At the DFT (PBEsol) level, the S_O defect (site 2 of 3) in huntite CaMg3C4O12 (substituted fraction x = 1/24) shows a substitution energy of 4.25 eV.
According to PET-OMAD-S+D3(BJ) (machine-learned potential), the N_S defect (next to 4 Cd) in monoclinic Cd4 Mg1 S2 Se3 (#8) (substituted fraction x = 1/6) has a substitution energy of 3.41 eV.
At the PET-OMat-S+D3(BJ) (machine-learned potential) level, the Lu_Sc defect in wolframite-type scandium orthotantalate (#13) (substituted fraction x = 1/4) shows a substitution energy of -0.56 eV.
At the r2SCAN meta-GGA level, the Cd_Mg defect (site 2 of 2) in rhombohedral Mg2 S1 Se4 Zn3 (#160) (substituted fraction x = 1/8) shows a substitution energy of 1.48 eV.
At the HSE06 hybrid DFT level, the Ag_Pt defect (6-fold site) in cubic Ga4 Pt13 Y6 (#229) (substituted fraction x = 1/26) shows a substitution energy of 2.68 eV.
According to SevenNet-l3i5 (machine-learned potential), the P_C defect in rhombohedral C1 In1 Sc3 (#166) (substituted fraction x = 1/7) has a substitution energy of -0.64 eV.
According to DFT (PBEsol), the Ag_W defect in tetragonal barium tungsten oxide (substituted fraction x = 1/4) has a substitution energy of 14.19 eV.
At the r²SCAN+SOC level, the Te_Se defect in tetragonal In1 Pd5 Se1 (#123) (substituted fraction x = 1/4) (remark: doubtful: it includes the strain energy of another functional's geometry) shows a substitution energy of -0.12 eV.
At the DFT (PBEsol) level, the Mo_Ti defect (site 3 of 3) in tetragonal Ir3 Ti5 (#123) (substituted fraction x = 1/20) shows a substitution energy of 1.13 eV.
At the DFT-LDA level, the Ir_Co defect in cubic Co1 Mn3 (#221) (substituted fraction x = 1/8) (remark: doubtful) shows a substitution energy of 0.01 eV.
According to DFT (PBEsol), the Ca_Rb defect in monoclinic Cr2 Ga1 O8 Rb1 (#12) (substituted fraction x = 1/4) has a substitution energy of -1.50 eV.
According to TM, the Ge_B defect (next to 1 F and 3 O) in trigonal B2 Bi1 F1 O4 (#145) (substituted fraction x = 1/6) (remark: doubtful: it includes the strain energy of another functional's geometry) has a substitution energy of 4.13 eV.
At the vdW-DF-cx level, the Zn_Ag defect in orthorhombic Ag2 Ca1 In5 (#71) (substituted fraction x = 1/6) (remark: doubtful: it includes the strain energy of another functional's geometry) shows a substitution energy of 0.20 eV.
At the HSE06 hybrid DFT level, the Ni_Al defect (site 2 of 4) in orthorhombic ordered SrGa1.5Al2.5 (#21) (substituted fraction x = 1/15) shows a substitution energy of -0.57 eV.
At the PET-OMat-S (machine-learned potential) level, the Fe_Ga defect (site 2 of 3) in monoclinic Al1 As7 Ga3 In3 (#8) (substituted fraction x = 1/9) shows a substitution energy of 1.71 eV.
According to r²SCAN+SOC, the P_As defect in cubic As1 Mn2 V1 (#225) (substituted fraction x = 1/8) has a substitution energy of -0.99 eV.
At the HSE06 hybrid DFT level, Cd substituting for Pd in Pd3AuSn2Sb6 (R-3) (1 in 6) shows a substitution energy of 1.93 eV.
At the DFT (PBEsol) level, S substituting for N in LaRh2B2N (I4/mmm) (1 in 5) shows a substitution energy of 1.06 eV.
At the HSE06 hybrid DFT level, the Sn_Pb defect (site 3 of 3) in monoclinic Hf3 O12 Pb4 Ti1 (#6) (substituted fraction x = 1/8) shows a substitution energy of 0.20 eV.
At the PET-OMat-S (machine-learned potential) level, the Si_Pt defect in L10 NiPt (substituted fraction x = 1/16) shows a substitution energy of -1.16 eV.
At the N12 level, the S_O defect in cubic Cu1 O4 Rh2 (#227) (substituted fraction x = 1/16) (remark: doubtful: it includes the strain energy of another functional's geometry) shows a substitution energy of 1.13 eV.
At the r2SCAN meta-GGA level, Ga substituting for Ge in K4Au7Ge2 (R-3m) (1 in 4) shows a substitution energy of -0.05 eV.
According to PET-OMat-S (machine-learned potential), Mn substituting for Pd in PdSe2 (Pa-3) (1 in 8) has a substitution energy of -0.34 eV.
According to MACE-MPA-0 (machine-learned potential), the Hf_Y defect in cubic O1 Sc6 Y2 (#225) (substituted fraction x = 1/8) has a substitution energy of -0.07 eV.
At the MACE-MPA-0 (machine-learned potential) level, Be substituting for Sn in L12 Pt3Sn (Pm-3m) (1 in 8) shows a substitution energy of 0.59 eV.
At the optB88-vdW level, S substituting for Se (site 1 of 2) in YCu2BiO2Se2 (P4mm) (1 in 8) (remark: doubtful: it includes the strain energy of another functional's geometry) shows a substitution energy of -0.37 eV.
According to PET-OMat-S (machine-learned potential), P substituting for N (site 5 of 5) in Sc3In3Ga2N8 (C2/m) (1 in 24) has a substitution energy of 2.02 eV.
According to r2SCAN meta-GGA, the Mn_Cu defect in trigonal Cu2 Pt7 (#162) (substituted fraction x = 1/6) has a substitution energy of -1.51 eV.
At the HSE06 hybrid DFT level, Mg substituting for Co in Co2HfSi2 (I4/mmm) (1 in 10) shows a substitution energy of 2.44 eV.
According to HSE06 hybrid DFT, Si substituting for Ge (site 4 of 4) in Y3Fe2Ge7 (P2/m) (1 in 14) has a substitution energy of -0.21 eV.
At the PET-OMAD-S (machine-learned potential) level, the Cd_Zn defect in cubic Ba1 P3 Zn3 (#223) (substituted fraction x = 1/12) shows a substitution energy of 0.60 eV.
At the PET-OMat-S (machine-learned potential) level, Se substituting for P in CaRuFeP2 (I-4m2) (1 in 10) shows a substitution energy of 1.12 eV.